Calculated properties

| Compound | Space group | Theory | Result |
|---|---|---|---|
| Sc6Ir5Pt | Cmmm | r2SCAN meta-GGA | mean Bader charge (Sc) 1.64 e; mean Bader charge (Ir) -1.66 e; mean Bader charge (Pt) -1.57 e |
| Cs2Ca(CO3)2 | R-3m | r2SCAN meta-GGA | mean Bader charge (Cs) 0.87 e; mean Bader charge (Ca) 1.67 e; mean Bader charge (C) 2.34 e; mean Bader charge (O) -1.35 e |
| Hf2Co3Sn2 | R3m | r2SCAN meta-GGA | mean Bader charge (Hf) 1.49 e; mean Bader charge (Co) -0.83 e; mean Bader charge (Sn) -0.25 e |
| Ca3UP4 | P2/c | r2SCAN meta-GGA | mean Bader charge (Ca) 1.45 e; mean Bader charge (U) 1.82 e; mean Bader charge (P) -1.54 e |
| Zr2NbC3 | Pnma | r2SCAN meta-GGA | mean Bader charge (Zr) 1.99 e; mean Bader charge (Nb) 1.86 e; mean Bader charge (C) -1.95 e |
| LaMg2GaSi | I4mm | r2SCAN meta-GGA | mean Bader charge (La) 1.39 e; mean Bader charge (Mg) 1.46 e; mean Bader charge (Ga) -2.10 e; mean Bader charge (Si) -2.21 e |
| C8H9NO3 | P-1 | r²SCAN+rVV10 | mean Bader charge (C) 0.49 e; mean Bader charge (H) 0.12 e; mean Bader charge (O) -1.22 e; mean Bader charge (N) -1.33 e |
| TlAgHgS2 | C2/m | r²SCAN+rVV10 | mean Bader charge (Tl) 0.58 e; mean Bader charge (Ag) 0.35 e; mean Bader charge (Hg) 0.50 e; mean Bader charge (S) -0.72 e |
| Rb2GdYS4 | P-3m1 | r²SCAN+rVV10 | mean Bader charge (Rb) 0.80 e; mean Bader charge (Gd) 1.94 e; mean Bader charge (Y) 2.04 e; mean Bader charge (S) -1.39 e |
| Hf4ZrMo | C2/m | r2SCAN meta-GGA | mean Bader charge (Hf) 0.32 e; mean Bader charge (Zr) 0.41 e; mean Bader charge (Mo) -1.69 e |
| AgZnGa4 | P2/c | r2SCAN meta-GGA | mean Bader charge (Ag) -0.20 e; mean Bader charge (Zn) 0.07 e; mean Bader charge (Ga) 0.03 e |
| TlIn5Br6 | C2/m | r²SCAN+rVV10 | mean Bader charge (Tl) 0.66 e; mean Bader charge (In) 0.72 e; mean Bader charge (Br) -0.71 e |